We ran PBE on beta-tridymite silica (-3% biaxial strain in the (11-20) plane) and found that its average in-plane stress (tensile positive) is -6.347 GPa.
We ran PBEsol on PdAuAg2 intermetallic (Pmm2) (-2% biaxial strain in the (001) plane) and found that its average in-plane stress (tensile positive) is -4.759 GPa.
We ran PBE on Zn2ZrTiO6 (C2/m) (+2% biaxial strain in the (001) plane, other dimensions held) and found that its average in-plane stress (tensile positive) is 6.145 GPa.
When Mo3WSe4Te4 (P-6m2) (+2% biaxial strain in the (0001) plane) is calculated with rev-vdW-DF2, the average in-plane stress (tensile positive) is 3.258 GPa.